Calculated properties

Li5NCl2 (Immm) by PBEsol+D3(BJ) (remark: doubtful) → hole mass (harmonic mean over directions) 3.123 m_e
ordered Mg0.5Cd0.25Zn0.25Te (I-42m), -2% biaxial strain in the (001) plane by GGA-PBEsol → hole mass (harmonic mean over directions) 0.288 m_e, energy relative to the unstrained cell 3.620 meV/atom, mean in-plane stress, positive in tension -0.883 GPa